Computed values

crystal, symmetry, system, method, surface energy per unit area [J m⁻²]
La6SiSe3S2, C2/m, "(100) surface, ending in La2SeS over La2SiSe", r2SCAN+rVV10, 0.71
(31-1)-oriented Ca2Zr3O8 surface, C2/m, "top layer O, then O and ZrO", r2SCAN, 0.92